{"formula": "Bi2Al4O9", "sg": "Pbam", "case": "In substituting for Al (6-fold site), 1 in 8", "xc": "r2SCAN meta-GGA", "substitution energy [eV]": 4.51}
{"formula": "Ca3Zn2As4", "sg": "C2/m", "case": "Ga substituting for Zn, 1 in 8", "xc": "r2SCAN meta-GGA", "substitution energy [eV]": 0.19}
{"formula": "Co5Ge3Mn", "sg": "P63/mcm", "case": "Ni substituting for Co (Ni_Co) (11-fold site), 1 in 20", "xc": "GGA-PBEsol", "remark": "not the ground state", "substitution energy [eV]": -0.23}
{"formula": "4Hc-tantalum diselenide", "sg": "P63mc", "case": "Ag substituting for Ta (Ag_Ta) (site 1 of 2), 1 in 12", "xc": "PET-OMat-S (machine-learned potential)", "remark": "doubtful: it includes the strain energy of another functional's geometry", "substitution energy [eV]": 3.26}
{"formula": "RhTi2", "sg": "I4/mmm", "case": "Fe substituting for Ti (Fe_Ti), 1 in 18", "xc": "HSE06 hybrid DFT", "remark": "doubtful", "substitution energy [eV]": 1.21}
{"formula": "AgCl6PdTl2", "sg": "Fm-3m", "case": "Zn substituting for Tl (Zn_Tl), 1 in 8", "xc": "PET-OMAD-S (machine-learned potential)", "substitution energy [eV]": 2.62}
{"formula": "WP2", "sg": "Cmc21", "case": "Zr substituting for W, 1 in 12", "xc": "SevenNet-l3i5 (machine-learned potential)", "substitution energy [eV]": -1.08}
{"formula": "NiSe6V2", "sg": "C2/m", "case": "As substituting for Se (As_Se) (site 2 of 3), 1 in 18", "xc": "HSE06+D3(BJ)", "substitution energy [eV]": 1.22}
{"formula": "ScGe", "sg": "C2/c", "case": "As substituting for Ge, 1 in 14", "xc": "MACE-MPA-0 (machine-learned potential)", "substitution energy [eV]": -0.45}
{"formula": "Hf10In3Sb3", "sg": "P-62m", "case": "Sn substituting for In (Sn_In), 1 in 6", "xc": "DFT-LDA", "remark": "doubtful: it includes the strain energy of another functional's geometry", "substitution energy [eV]": -0.60}
{"formula": "LaN2Zr", "sg": "R-3m", "case": "C substituting for N (C_N), 1 in 14", "xc": "PET-OMat-S (machine-learned potential)", "substitution energy [eV]": 2.53}
{"formula": "In3N7Sc4", "sg": "Imm2", "case": "Sn substituting for In (Sn_In) (site 3 of 3), 1 in 6", "xc": "HSE06 hybrid DFT", "remark": "doubtful: it includes the strain energy of another functional's geometry", "substitution energy [eV]": 1.14}
{"formula": "CIn2OY6", "sg": "Fm-3m", "case": "N substituting for O (N_O), 1 in 4", "xc": "DFT-LDA", "remark": "doubtful: it includes the strain energy of another functional's geometry", "substitution energy [eV]": 2.60}
{"formula": "MgNbGa2", "sg": "P4/mmm", "case": "Cd substituting for Mg, 1 in 8", "xc": "PET-OMat-S (machine-learned potential)", "substitution energy [eV]": 0.54}
{"formula": "chalcopyrite silver aluminum telluride", "case": "Lu substituting for Ag (Lu_Ag), 1 in 10", "xc": "r2SCAN meta-GGA", "remark": "doubtful: it includes the strain energy of another functional's geometry", "substitution energy [eV]": 0.85}
{"formula": "CrMn3S6", "sg": "R-3", "case": "Zn substituting for Mn (site 2 of 2), 1 in 9", "xc": "r2SCAN meta-GGA", "substitution energy [eV]": 1.06}
{"formula": "magnesium hexafluorotitanate (MgTiF6)", "sg": "Fm-3m", "case": "Au substituting for Mg (Au_Mg), 1 in 8", "xc": "HSE06 hybrid DFT", "remark": "doubtful: it includes the strain energy of another functional's geometry", "substitution energy [eV]": 10.04}
{"formula": "BCo2HfRu", "sg": "P2/m", "case": "Ag substituting for Ru (Ag_Ru), 1 in 6", "xc": "MACE-MPA-0 (machine-learned potential)", "substitution energy [eV]": 1.87}
{"formula": "indium monosulfide (InS)", "sg": "Pnnm", "case": "Hf substituting for In (Hf_In), 1 in 16", "xc": "HSE06 hybrid DFT", "remark": "doubtful: it relaxed to a cell whose proportions differ from the given one's by over 8%", "substitution energy [eV]": -0.17}
{"formula": "wurtzite BP", "sg": "P63mc", "case": "Sb substituting for P, 1 in 36", "xc": "r²SCAN+D3(BJ)-ATM", "substitution energy [eV]": 2.65}
{"formula": "La6In2CO", "sg": "Fm-3m", "case": "Zn substituting for In, 1 in 8", "xc": "GGA-PBEsol", "remark": "doubtful", "substitution energy [eV]": 1.31}
{"formula": "calcium orthostannate (Ca2SnO4)", "sg": "Pbam", "case": "In substituting for Ca (In_Ca), 1 in 8", "xc": "HSE06 hybrid DFT", "remark": "doubtful: it includes the strain energy of another functional's geometry", "substitution energy [eV]": 5.16}
{"formula": "D03-ordered triiron aluminide", "case": "Mo substituting for Al (Mo_Al), 1 in 8", "xc": "SCAN+rVV10", "remark": "doubtful: it includes the strain energy of another functional's geometry", "substitution energy [eV]": 1.04}
{"formula": "Rb2Cu2TiS4", "sg": "P42/mcm", "case": "Zn substituting for Cu, 1 in 8", "xc": "DFT-LDA", "remark": "doubtful: it includes the strain energy of another functional's geometry", "substitution energy [eV]": 0.83}